Calculated properties

Crystal; Symmetry; System; Theory; Remark; Result
rearranged surface-fluorinated wz-ZnO(10-10) slab bearing F, with a further 2 F substituted for each of 0.7 O atoms per nm²; -; reaction O(surface) + 2 HF(g) → 2 F(surface) + H2O(g), 1.34 nm² supercell; r2SCAN+rVV10; not checked against measurements; cumulative average reaction energy up to this coverage, starting from zero -0.91 eV
zinc-blende ZnS; F-43m; Au on Zn's site, net spin 1 μB at charge 0 and 0 μB at charge -1; DD-r2SCAN; such values missed their lab check; "energy released on relaxing charge state 0 from the equilibrium geometry of charge state -1 to its own 0.30 eV; S_HR in charge state 0, from the geometry of charge state -1 29; ħΩ (charge 0, 0/-1 configuration coordinate) 8 meV; energy released on relaxing charge state -1 from the equilibrium geometry of charge state 0 to its own 0.34 eV; S_HR in charge state -1, from the geometry of charge state 0 32; ħΩ (charge -1, 0/-1 configuration coordinate) 9 meV"
regular Si-O bond in the near-interface region of SiO2 on the polar surfaces of the 4H polytype of SiC (model 3); -; 0.2 Å into the amorphous SiO2 from interface 1, the Si face, (0001), of 4H-SiC against SiO2, total charge 0, reaction: Si-O + H2O → Si-OH + H-O; HSE06 hybrid DFT; "one path at one site in one model; an end point may not be fully relaxed; not checked against measurements"; ΔE = E_final − E_initial -0.23 eV
H-terminated Si0.5Ge0.5(100)-(2×1) (one H per dimer atom) after addition of 3.3 HF per nm²; -; recoil ejection of F from the surface, outward normal impulse on an outermost fluorine atom bound to 1 surface silicon atom, 1.22 nm² simulation cell at 0 K; r2SCAN meta-GGA; Bader's method divides the host's own bonds unreliably; average Bader charge on the bonded Si neighbours prior to recoil 2.45 e
gaseous Fe(acac)3; -; name: tris(acetylacetonato)iron; G0W0@ωB97X-D3(BJ)//ωB97X-D3(BJ); not checked against measurements; "ionization energy of occupied level 31, counted from the highest, degenerate levels grouped 15.4 eV; ionization energy of occupied level 32, counted from the highest, degenerate levels grouped 15.9 eV; ionization energy of occupied level 33, counted from the highest, degenerate levels grouped 15.9 eV; ionization energy of occupied level 34, counted from the highest, degenerate levels grouped 16.0 eV; ionization energy of occupied level 35, counted from the highest, degenerate levels grouped 16.2 eV; ionization energy of occupied level 36, counted from the highest, degenerate levels grouped 16.7 eV"
2H-MoS2; P63/mmc; nitrogen substitutional on sulfur adjacent to a tantalum substitutional on molybdenum, 2H polytype, at the measured lattice, charge -1, Cs symmetry, local vibrational mode: the 3rd highest of 3; DFT (PBEsol); -; wave number within the harmonic approximation 534 1/cm
reaction MoCp(CO)2(NO)* + H* → Mo(CO)2(NO)* + CpH* on Mo(111); -; -; RPBE//rev-vdW-DF2; "an adsorbate's ring lies on the surface, and has nearly left its metal; the saddle is only one stage's, and another may be higher; DFT didn't follow the whole path"; activation energy relative to the separately adsorbed reactants 1.69 eV
luzonite Ga3AlAs4; P-43m; Ag on Al's site, an ordered alloy, with the pure elements as reservoirs; HSE06 hybrid DFT; not checked against measurements; "midgap formation energy 2.70 eV; favoured charge state with the Fermi energy at the middle of the band gap -2 e; formation energy (charge 0, Fermi level at VBM) 3.19 eV; formation energy (charge -1, Fermi level at VBM) 3.61 eV; formation energy (charge -2, Fermi level at VBM) 4.38 eV"
hydroxylated (-111) face of monoclinic-phase HfO2 bearing 2.3 terminal and 2.3 bridging OH groups per square nanometer; -; "N atom (in C10H24N3W; bonded to C and W) of the adsorbed product of the step O-H* + W(NtBu)2(NMe2)2 → O-W(NtBu)2(NMe2)* + HNMe2, θ = 0.76 nm⁻²"; HSE06 ΔSCF on r2SCAN+rVV10 geometries; "not checked against measurements; the product may have lower forms"; core-level N 1s binding-energy shift (relative to N bonded to C and W in gaseous W(NtBu)2(NMe2)2) 0.36 eV
reduced-density amorphous InGaZnO4 (ρ = 4.75 g cm⁻³); -; "O atom (bonded to 1 In and 2 Ga; 3.42 Å from the defect) at an O vacancy (charge +2; the missing O was bonded to 1 In, 1 Ga and 2 Zn; nearest metals Zn at 1.9 Å, Ga at 2.2 Å, In at 2.6 Å, Zn at 2.7 Å and Zn at 3.0 Å)"; HSE06 on r2SCAN geometries; "such values missed their lab check; a learned potential made the glass; includes a lasting rearrangement of the glass"; ¹⁷O quadrupolar coupling constant C_Q 6.12 MHz
SiC; F-43m; C_i at the Si-terminated core of the 90° Shockley partial, Burgers vector 1/6⟨112⟩, line along ⟨110⟩, glide plane (111), core structure: glide set, with the double-period reconstruction, one defect per 12.3 Å of line; r2SCAN meta-GGA; not checked against measurements; "ε(+1/0) − E_VBM,bulk at the core 1.09 eV; ε(0/-1) − E_VBM,bulk at the core 1.54 eV; charge transition level ε(+2/+1) in the bulk, relative to the VBM 0.69 eV; charge transition level ε(+1/0) in the bulk, relative to the VBM 1.31 eV"
shorted FeCAP made of (001)-oriented Pca21 ZrO2 and Mo(110) electrodes; -; 8 cation planes thick, bcc Mo strained to fit the film, abrupt single-domain model, polarization counted from cubic fluorite, with 1/2 O removed and 1/2 F added for each outermost cation at its top interface, polarized away from the top interface, at the interface that the polarization points away from; r2SCAN+rVV10; not checked against measurements; "number of contacts per unit area between film O and electrode Mo atoms 8.8 per nm²; d_min(O_film–Mo_electrode) 2.11 angstrom; avg. contact length, film O to electrode Mo 2.17 angstrom; number of contacts per unit area between film F and electrode Mo atoms 6.3 per nm²; d_min(F_film–Mo_electrode) 2.17 angstrom; avg. contact length, film F to electrode Mo 2.27 angstrom"
A-type La2O3; -; yttrium substitutional on lanthanum, charge +1, spin 1/2, about C1 symmetry, nucleus: O with 1 Y at 2.26 Å and 3 La at 2.38 to 2.49 Å, 3.01 Å from the atom with the most spin; r2SCAN on HSE06 geometries; in a test radical the isotropic part was over 25% off the all-electron value; "isotropic hyperfine interaction with the oxygen-17 nucleus -6.94 MHz; axial component of the ¹⁷O hyperfine tensor, (A∥ − A_iso)/2 -8.57 MHz"
alpha-BeO; -; titanium substitutional on beryllium adjacent to a beryllium-site vacancy, at the lowest point of the migration energy curve; DFT (PBEsol); "a rival form or path lies close; not checked against measurements"; "minimum principal component of the elastic dipole tensor for q = 0 (positive = expansive) 3.2 eV; second-largest principal component of the elastic dipole tensor for charge state 0 (positive if the defect expands the lattice) 12.6 eV; largest eigenvalue of the defect force-dipole tensor at charge 0 (positive when the defect expands the lattice) 17.1 eV"
reaction Ru(PhEt)(chd)* → Ru(cyclo[CH2CHCHCHCHCH])(PhEt)* + H* on Ru(10-15) precovered with 1.2 PhEt per nm²; -; 1.69 nm² cell, PhEt: ethylbenzene, chd: 1,3-cyclohexadiene; r2SCAN+rVV10//rev-vdW-DF2; the same calculation in rev-vdW-DF2 missed its lab check on clean surfaces' barriers; "transition-state energy relative to the gas-phase reactant -5.49 eV; ΔE_TS relative to the clean surface (gas-phase reference for both) 0.42 eV"
Au; Fm-3m; N interstitial at the (1/2)⟨110⟩ dislocation of 60° character, Burgers vector b = 1/2⟨110⟩, ξ = ⟨110⟩, glide on (111), linear defect density of 1 per 8.7 Å; DFT (PBEsol); the same calculation in r2SCAN missed its lab check in other metals; segregation energy to the dislocation, sign chosen so that positive means attraction 0.46 eV